DFT results

compound & symmetry & method & volume [Å³/atom] \\
\hline
Ga2In2N3As & No. 160 & r2SCAN meta-GGA & 16 \\